| compound | symmetry | functional | remark | enthalpy of formation [eV atom⁻¹] |
|---|---|---|---|---|
| Zn2HfSnO6 | R3 | AM05 | doubtful: it includes the strain energy of another functional's geometry | -2.2 |